Computed values

α-Al2O3 [R-3c], interstitial Ir, charge 0, spin 1/2, about C1 symmetry, nucleus: Al with 4 O at 1.76 to 2.01 Å and 1 Ir at 2.18 Å, 2.18 Å from the atom with the most spin by PBEsol on HSE06 geometries (remark: this charge is never the stable one) => quadrupole coupling eQVzz/h of ²⁷Al -21.5 MHz, net spin on the atom (in its Voronoi cell) -0.011 electrons
α-cristobalite SiO2(101) slab bearing 4.9 single silanols (≡Si-OH) per square nanometer of surface, band of the antisymmetric deformation of CH3 bonded to Si (6 modes per cell) at the reacting site before the step O-SiMe3* + InMe3 → O-InMe2* + SiMe4 (earlier: SiMe3(NMe2) binds at O-H and loses NMe2 as HNMe2), computational cell 1.6 nm² in area by rev-vdW-DF2 (remark: not checked against measurements) => infrared intensity (per cell, field normal to the surface) 8.7 km/mol
4H-silicon carbide, Ca_Si, polytype 4H, quasicubic (k) Si lattice site, defect charge +1, total spin 3/2, point group ≈ Cs by r²SCAN on HSE06 geometries (remark: a state with opposed spins is lower; the ground state is unsure) => net spin on all the C atoms 2.71 electrons, net spin on all the Ca atoms 0.23 electrons, net spin on all the Si atoms 0.06 electrons
amorphous InGaZnO4, reaction Zn-O + HBr → Zn-Br + H-O of one molecule with one Zn-O bond, mean over 3 typical bonds by r²SCAN on r²SCAN+rVV10 geometries (remark: the same calculation in r2SCAN+rVV10 missed its lab check on reaction energies; a learned potential made the glass; the search is unsure in glasses with a metal; at some sites the attacked bond doesn't fully break; at some sites it includes a lasting rearrangement of the glass) => reaction energy (from the free gas and the empty glass, negative if favourable) 1.47 eV
O vacancy with added 2 H near the interface of SiO2 on Si0.75Ge0.25(110) strained to Si, 0.3 Å into the a-SiO2 from interface 1 by HSE (remark: one site in one model; this method missed its lab check) => isotropic Si-29 hyperfine coupling of the atom with the most spin (charge state -1) -289.3 MHz
monoclinic (P21/c) HfO2 with Ho on 18.8% of the cation sites and compensating vacancies on 4.69% of the O sites, stress-free, one quasi-random Hf26Ho6O61 cell by r²SCAN+rVV10 (remark: not checked against measurements) => shortest edge of the pseudocubic cell 5.169 Å, middle edge of the pseudocubic cell 5.199 Å, longest edge of the pseudocubic cell 5.310 Å
bare (111)-oriented copper surface, N atom (in H3N2; bonded to H and N, and to 2 Cu of the surface) of the adsorbed product of the step N2H4 → NHNH2* + H* (N2H4 dissociates at a bond to H), at a coverage of 1.14/nm² by PBEsol ΔSCF on r²SCAN+rVV10 geometries (remark: not checked against measurements; the product may have lower forms) => core-level N 1s binding-energy shift (relative to N bonded to 2 H and N in gaseous N2H4, after adding the adsorbate-free surface's work function) -2.31 eV
amorphous In-Ga-Zn oxide (In:Ga:Zn = 5:1:6), O atom (bonded to 3 In and 1 Zn; 3.80 Å from the defect) at an O vacancy holding one H (charge +1; as H on metal; the missing O was bonded to 3 In; nearest metals In at 2.1 Å, In at 2.3 Å, In at 2.5 Å, Zn at 3.4 Å and In at 3.5 Å) by LAK on r²SCAN geometries (remark: such values missed their lab check; a learned potential made the glass) => quadrupole coupling C_Q of ¹⁷O 2.74 MHz